DFT results

At the PBEsol on HSE06 geometries level, a N_O-Hᵢ pair in beta-Ga₂O₃ (charge +1, spin 1/2, on the O site with 3 Ga at a mean 1.87 Å, about C1 symmetry, nucleus: Ga with 3 O at 1.83 to 1.87 Å and 1 N at 1.89 Å, 1.89 Å from the atom with the most spin) (remark: this charge is never the stable one; the isotropic part lacks core polarization) shows an isotropic hf interaction constant a of ⁶⁹Ga of -110 MHz and an axial hyperfine coupling constant b of ⁶⁹Ga (with A∥ = a + 2b) of 2.64 MHz.
At the hybrid DFT (HSE06) level, the point defect Vac_Ga in α-GaN (charge -2, spin 1/2, about Cs symmetry, nucleus: Ga with 4 N at 1.85 to 1.98 Å, 3.86 Å from the atom with the most spin, mean of 2 alike) (remark: the isotropic part lacks core polarization) shows an isotropic hf interaction constant a of ⁶⁹Ga of -4.45 MHz and an axial hyperfine coupling constant b of ⁶⁹Ga (with A∥ = a + 2b) of 0.29 MHz.
At the PBEsol on HSE06 geometries level, an Al_Ga-Vac_Zn pair in InGaZnO₄ [P2/m] (Ga and Zn ordered in rows, charge -1, spin 1/2, about C1 symmetry, nucleus: Ga with 4 O at 1.83 to 1.89 Å, 2.39 Å from the atom with the most spin) (remark: this charge is never the stable one; the isotropic part lacks core polarization) shows an isotropic hf interaction constant a of ⁶⁹Ga of -34.4 MHz and an axial hyperfine coupling constant b of ⁶⁹Ga (with A∥ = a + 2b) of 0.75 MHz.